formula & space group & system & theory & result \\
\hline
Ni2CuSn & Fm-3m & - & SG4 & density of electronic states g(E) within roughly 0.2 eV on either side of the Fermi level 0.541 states/eV per atom; average Fermi velocity 6.194 10⁵ m/s \\
Ta2W3Nb2 & R-3m & - & HSEsol+SOC & calculated bandgap 0.00 eV \\
Ga3In4As4Sb3 & R3m & +1% (0001) biaxial strain & DFT-r2SCAN & strain energy per atom 2.216 meV atom⁻¹; half-trace of the in-plane stress tensor (compression negative) 1.222 GPa \\
SrLiP & P6_3/mmc & - & PET-OMat-S (machine-learned potential) & volume 22.3 Å³/atom \\